GGA-PBE gives MgLi in Pm-3m, no. 221 (same cell size and shape as MgAg) a mean distance to the nearest neighbour of 2.886 Å and a mean distance from the Li site to its 8 nearest neighbours of 2.886 Å. PET-MAD-S 1.6 (machine-learned potential) predicts that GaAlBN3 in P3m1 has a volume of 9.3 Å³ per atom.